Computed values

α-cristobalite SiO2(101) slab with 4.9 single Si–OH groups per square nanometer of surface, reaction O-AlMe2* + H2O2 → O-AlMe(OMe)* + H2O (oxidant's insertion; following O-H* + AlMe3 → O-AlMe2* + CH4; the grafted Al is bonded to one O and one OH of the surface), computational cell spanning 1.63 nm^2 by transition-state theory on RPBE//r2SCAN+rVV10 (remark: not checked against measurements; a lower path may exist) => log10 of the reaction rate per free site (s⁻¹) from the gas phase at 1 Torr and 300 °C 4.8, log10 of the reaction rate per free site (s⁻¹) from the gas phase at 1 Torr and 400 °C 4.7
Ge(111), with one F on each top Ge atom, etch step (*Ge)3GeF + MeOH(g) → (*Ge)3Ge(OCH3) + HF(g) (MeOH replacing F), 1.25 nm² cell by transition-state theory on r2SCAN+rVV10 (remark: this method missed its lab check on barriers; the products lie above the transition state) => log10 of the reaction rate per free site (s⁻¹) from the gas at 1 Torr and 25 °C 3.7, log10 of the reaction rate per free site (s⁻¹) from the gas at 1 Torr and 250 °C 2.4, log10 of the reaction rate per free site (s⁻¹) from the gas at 1 Torr and 600 °C 1.9, log10 of the first-order rate constant in s⁻¹ for reaction of the adsorbed reactant at 25 °C 5.2, log10 of the first-order rate constant in s⁻¹ for reaction of the adsorbed reactant at 250 °C 8.3, log10 of the first-order rate constant in s⁻¹ for reaction of the adsorbed reactant at 600 °C 10.0
H-covered InN(0001), reaction SiH2Cl2(g) + H* → SiH2Cl* + HCl(g) (exchange with a surface group; the molecule's Cl atom bonds to the surface group's H atom, and the rest of the molecule stays on the surface) at a surface In atom, H on three top atoms in four, 1.30 nm² cell by transition-state theory on RPBE//r2SCAN+rVV10 (remark: not checked against measurements; other bonds change too) => log10 of the reaction rate per free site in s⁻¹ from the gas at 1 Torr and 400 °C -6.0, log10 of the reaction rate per free site in s⁻¹ from the gas at 1 Torr and 550 °C -4.5, log10 of the reaction rate per free site in s⁻¹ from the gas at 1 Torr and 700 °C -3.4
unpassivated clean GaAs(110) surface, reaction H2S(g) → SH* + H* (dissociative adsorption; SH goes to the Ga atom and H to the As atom) at two top atoms that face each other across a trough (bare Ga and bare As), 1.35 nm² simulation cell by transition-state theory on r2SCAN+rVV10 (remark: this method missed its lab check on barriers) => log10 of the reaction rate per free site in s⁻¹ from the gas at 1 Torr and 700 °C 4.7, log₁₀ of the first-order rate constant for reaction from the adsorbed state, in s⁻¹, at 400 °C 10.7, log₁₀ of the first-order rate constant for reaction from the adsorbed state, in s⁻¹, at 550 °C 11.0, log₁₀ of the first-order rate constant for reaction from the adsorbed state, in s⁻¹, at 700 °C 11.3
otherwise H-covered diamond(110) surface, reaction C2H2(g) → C2H2* (addition to dangling bonds; one C atom bonds to the bare site) at a bare C atom, an adjacent carbon terminated by hydrogen, lateral cell area 1.07 nm² by transition-state theory on HSE06-D3(BJ)//r2SCAN+rVV10 with a CCSD(T) cluster correction (remark: r2SCAN+rVV10 missed its lab check on barriers) => log10 of the reaction rate per free site (s⁻¹) from the gas phase at 1 Torr and 700 °C 0.6, log10 of the reaction rate per free site (s⁻¹) from the gas phase at 1 Torr and 900 °C 1.0, log10 of the reaction rate per free site (s⁻¹) from the gas phase at 1 Torr and 1100 °C 1.3
bare amorphous HfO2, etch step SF6(g) → F (on 1 Hf) + SF5 (on 1 Hf and 1 O) (SF6 breaking its S-F bond), 1.19 nm² cell by transition-state theory on HSE06-D3(BJ)//r2SCAN+rVV10 (remark: not checked against measurements; a lower path may exist; one patch of a glass that a learned potential made) => log10 of the reaction rate per free site (s⁻¹) from the gas at 1 Torr and 25 °C -17.5, log10 of the reaction rate per free site (s⁻¹) from the gas at 1 Torr and 250 °C -8.3, log10 of the reaction rate per free site (s⁻¹) from the gas at 1 Torr and 600 °C -3.2, log10 of the first-order rate constant in s⁻¹ for reaction of the adsorbed reactant at 25 °C -13.6, log10 of the first-order rate constant in s⁻¹ for reaction of the adsorbed reactant at 250 °C -1.7, log10 of the first-order rate constant in s⁻¹ for reaction of the adsorbed reactant at 600 °C 4.7
fluorinated TiO2(anatase)(001), 4.7 nm⁻² terminal F, etch step HF(g) → F (on 1 Ti) + H (on 1 O), with the surface's Ti-F formed (HF splitting its H-F bond, starting over Ti and O), in-plane supercell area: 1.28 nm2 by transition-state theory on RPBE//r2SCAN+rVV10 (remark: not checked against measurements) => log10 of the reaction rate per free site (s⁻¹) from the gas at 1 Torr and 250 °C -0.4, log10 of the reaction rate per free site (s⁻¹) from the gas at 1 Torr and 600 °C 1.0
otherwise H-covered Si(001)-2×1, reaction Si4H10(g) → Si2H5* + Si2H5* (dissociative adsorption) at the two atoms of one dimer (bare Si and bare Si), 2.36 nm² cell by transition-state theory on RPBE//r2SCAN+rVV10 (remark: r2SCAN+rVV10 missed its lab check on barriers; a lower path may exist) => log10 of the reaction rate per free site in s⁻¹ from the gas at 1 Torr and 400 °C -6.7
Ge(001) surface with a 2×1 surface unit cell and Cl termination, reaction P(SiH3)3(g) + Cl* → P(SiH3)2* + SiH3Cl(g) (exchange with a surface group; the two bonds swap partners) at a surface Sn atom next to Ge, 2.56 nm² simulation cell by transition-state theory on RPBE//r2SCAN+rVV10 (remark: not checked against measurements) => log10 of the reaction rate per free site in s⁻¹ from the gas at 1 Torr and 300 °C -18.6, log10 of the reaction rate per free site in s⁻¹ from the gas at 1 Torr and 400 °C -15.9, log10 of the reaction rate per free site in s⁻¹ from the gas at 1 Torr and 500 °C -14.0
hydroxylated α-Al2O3(0001), with 15.3 bridging OH per nm², reaction O-ZnEt* + H2O → O-Zn(OH)* + C2H6 (co-reactant's ligand exchange; following O-H* + ZnEt2 → O-ZnEt* + C2H6; the grafted Zn is bonded to one O and two OH of the surface), 1.37 nm² cell by transition-state theory on r2SCAN+rVV10 (remark: this method missed its lab check on barriers; the reference surface relaxed to a lower form) => log10 of the reaction rate per free site (s⁻¹) from the gas phase at 1 Torr and 100 °C -5.6, log10 of the reaction rate per free site (s⁻¹) from the gas phase at 1 Torr and 200 °C -3.8, log10 of the reaction rate per free site (s⁻¹) from the gas phase at 1 Torr and 300 °C -2.7, log10 of the reaction rate per free site (s⁻¹) from the gas phase at 1 Torr and 400 °C -1.8, log10 of the first-order rate constant in s⁻¹ for barrier crossing from the adsorbed state at 100 °C -3.7, log10 of the first-order rate constant in s⁻¹ for barrier crossing from the adsorbed state at 200 °C -0.3
AlN (10-10) surface, NH2:Al = 1:1 and H:N = 1:1 in the top layer, NH2 on Al and H on N, reaction N-H* + SiCl4 → N-SiCl3* + HCl (first ligand exchange), 0.93 nm² simulation cell by transition-state theory on RPBE//r2SCAN+rVV10 (remark: r2SCAN+rVV10 missed its lab check on barriers; the saddle may be that of another motion) => log10 of the reaction rate per free site in s⁻¹ from the gas at 1 Torr and 100 °C -15.2, log10 of the reaction rate per free site in s⁻¹ from the gas at 1 Torr and 200 °C -12.1, log10 of the reaction rate per free site in s⁻¹ from the gas at 1 Torr and 300 °C -10.1, log10 of the reaction rate per free site in s⁻¹ from the gas at 1 Torr and 400 °C -8.6
otherwise unpassivated GaN(10-10) surface, reaction H2(g) + C2H5* → H* + C2H6(g) (exchange with a surface group; the molecule's H atom bonds to the surface group's C atom, and the rest of the molecule stays on the surface) at a surface Ga atom, co-adsorbed H on an adjacent N, slab supercell with 1.32 nm² surface area per side by transition-state theory on HSE06-D3(BJ)//r2SCAN+rVV10 (remark: not checked against measurements) => log10 of the reaction rate per free site in s⁻¹ from the gas at 1 Torr and 700 °C -2.0, log10 of the reaction rate per free site in s⁻¹ from the gas at 1 Torr and 900 °C -1.0, log10 of the reaction rate per free site in s⁻¹ from the gas at 1 Torr and 1100 °C -0.4
(001) facet of SnF4, ligand transfer F* + AlCl(CH3)2 → CH3* + AlFCl(CH3), which hands CH3 to a top Sn atom (originally bonded to 6 F), in-plane supercell area: 1.65 nm2 by transition-state theory on RPBE//r2SCAN+rVV10 (remark: r2SCAN+rVV10 missed its lab check on barriers; a higher saddle may lie on the way; the barrier may be largely the molecule's release from another site) => log10 of the reaction rate per free site (s⁻¹) from the gas at 1 Torr and 150 °C -12.9, log10 of the reaction rate per free site (s⁻¹) from the gas at 1 Torr and 250 °C -10.7, log10 of the reaction rate per free site (s⁻¹) from the gas at 1 Torr and 350 °C -9.2
unpassivated clean GaAs(110) surface, reaction AsH3(g) → AsH2* + H* (dissociative adsorption; AsH2 goes to the Ga atom and H to the N atom) at two bonded surface atoms (bare Ga and bare N), 1.35 nm² simulation cell by transition-state theory on RPBE//r2SCAN+rVV10 (remark: r2SCAN+rVV10 missed its lab check on barriers) => log10 of the reaction rate per free site in s⁻¹ from the gas at 1 Torr and 400 °C -2.6, log10 of the reaction rate per free site in s⁻¹ from the gas at 1 Torr and 550 °C -1.5, log10 of the reaction rate per free site in s⁻¹ from the gas at 1 Torr and 700 °C -0.8